{"formula": "quartz (SiO₂)", "sg": "P3₂21", "case": "S at the O position adjacent to F at the O position, net spin 1 μB at charge 0 and 0 μB at charge -1, in a metastable form at charge 0", "xc": "DFT-HSE06", "remark": "it has rearranged away from the named sites; one charge is never the lowest (negative U); other motions may carry the capture; the carrier moves to other atoms on the way, and a lower barrier may exist; one vibration describes it poorly; such barriers missed their lab check, and real ones can be far lower", "Marcus activation energy for hole capture by the defect in charge state -1 [eV]": 0.31}
{"formula": "HfO₂", "sg": "Pca2₁", "case": "F at the O position adjacent to C at the O position, charge 0, spin 1/2, on the O site with 3 Hf at a mean 2.10 Å and the O site with 4 Hf at a mean 2.18 Å, about C1 symmetry, nucleus: O with 3 Hf at 2.07 to 2.12 Å, 4.27 Å from the atom with the most spin", "xc": "DD-PBE0 on HSE06 geometries", "remark": "this charge is never the stable one; the electron may be partly the host's own", "isotropic ¹⁷O hyperfine constant A_iso [MHz]": -10.8, "¹⁷O anisotropic hfi parameter (A∥ − a)/2 [MHz]": -3.11, "¹⁷O quadrupole coupling constant [MHz]": 1.82, "∫(ρ↑ − ρ↓) dV over the atom's Voronoi cell [electrons]": 0.018}